Computed values

compound, case, method, remark, "E_vac(modified) − E_vac(unmodified), each relative to the potential deep in the slab [eV]"
"initially bare rutile TiO2(110), after replacing 1.7 O per nm² by S", 1.15 nm² slab cell, RPBE//r2SCAN+rVV10, sensitive to the slab's thickness, 0.21
"monolayer-H-terminated 4H-SiC(0001̄), one H per surface C atom, after adsorbing 4.1 HF per nm²", 0.98 nm² slab cell, HSE06//r2SCAN+rVV10, "a rebuilt layer, which a real surface needn't reach; on the hexagonally stacked one of this polytype's two terraces; r2SCAN+rVV10 missed its lab check on level shifts", 1.33
"dimer-reconstructed Ge(100)-(2×1) surface, each dimer atom capped by one H, after uptake of 1.6 HCl nm⁻²", 1.28 nm² slab cell, RPBE//r2SCAN+rVV10, "a rebuilt layer, which a real surface needn't reach; r2SCAN+rVV10 missed its lab check on level shifts", 0.54
bare TiO₂-terminated tetragonal SrTiO₃(001) after adsorption of 9.9 HCl per nm², 1.21 nm² slab cell, rev-vdW-DF2//r2SCAN+rVV10, "a rebuilt layer, which a real surface needn't reach", 1.55
"amorphous HfO2 with 6.7 OH per nm², after adsorbing 1.7 HCl per nm²", 1.20 nm² cell, HSE06//r2SCAN+rVV10, "a rebuilt layer, which a real surface needn't reach; one patch of a glass that a learned potential made", 0.77
"HCl-adsorbed hydroxylated hexagonal La₂O₃(0001) (3.3 HCl nm⁻², rearranged OH termination)", 1.20 nm² slab cell, r2SCAN+rVV10, "a rebuilt layer, which a real surface needn't reach", 1.58
"initially bare α-Al2O3(1-102), after replacing 6.6 O per nm² by S", 1.22 nm² slab cell, rev-vdW-DF2//r2SCAN+rVV10, "a rebuilt layer, which a real surface needn't reach", 1.39
"diamond(100)-(2×1) whose dimer atoms each carry one H, with 3.0 HF adsorbed per nm²", 1.01 nm² slab cell, rev-vdW-DF2//r2SCAN+rVV10, "a rebuilt layer, which a real surface needn't reach; r2SCAN+rVV10 missed its lab check on level shifts", 0.75
"hydroxylated β-Ga2O3(010), with 5.8 terminal OH and 5.8 bridging OH per nm², after adsorbing 4.4 HF per nm²", 1.37 nm² cell, RPBE//r2SCAN+rVV10, a lower structure may exist; the starting surface has a lower form, 0.09
"Si0.5Ge0.5(100)-(2×1), with one H on each dimer atom, after adsorbing 19.6 O per nm²", 1.23 nm² cell, HSE06//r2SCAN+rVV10, "a rebuilt layer, which a real surface needn't reach; one random arrangement of the alloy; r2SCAN+rVV10 missed its lab check on level shifts", 0.48
rearranged OH-terminated amorphous SiO₂ after adsorption of 5.5 HF/nm², 1.45 nm² slab cell, HSE06//r2SCAN+rVV10, "a rebuilt layer, which a real surface needn't reach; one patch of a glass that a learned potential made", 0.66
"initially bare bixbyite Y2O3(111), after adsorbing 4.6 HBr per nm²", 1.94 nm² cell, HSE06//r2SCAN+rVV10, "a rebuilt layer, which a real surface needn't reach", 1.03
rearranged bare β-Si₃N₄(0001) after 3-for-1 replacement of nitrogen by bromine (0.7 N replaced per nm²), 1.50 nm² slab cell, RPBE//r2SCAN+rVV10, "a rebuilt layer, which a real surface needn't reach", 0.16
"hydroxylated monoclinic ZrO₂(001) with 7.5×10¹⁴ bridging OH/cm², after adsorbing 7.5×10¹⁴ HCl/cm²", 1.07 nm² slab cell, HSE06//r2SCAN+rVV10, "a rebuilt layer, which a real surface needn't reach", 1.27
"I/Si(100), coverage 3.4 I nm⁻², adsorbed on the clean p(2×2) buckled-dimer reconstruction", 1.18 nm² slab cell, rev-vdW-DF2//r2SCAN+rVV10, r2SCAN+rVV10 missed its lab check on level shifts, 0.15
initially clean rutile GeO₂(110) with 2.8 adsorbed HBr molecules per nm², 1.07 nm² slab cell, RPBE//r2SCAN+rVV10, sensitive to the slab's thickness, -0.23